First-principles data

amorphous InGaZnO4, O atom (bonded to 2 In and 1 Ga; to 2 In and 2 Ga without the defect; 3.50 Å from the defect) at interstitial H (charge +1; as a hydroxyl; nearest metals Zn at 2.3 Å, Zn at 2.4 Å, Zn at 2.5 Å, In at 2.5 Å and In at 2.7 Å) / LAK on r2SCAN geometries (remark: such values missed their lab check; a learned potential made the glass) / electric quadrupole coupling constant C_Q of the O-17 nucleus 3.22 MHz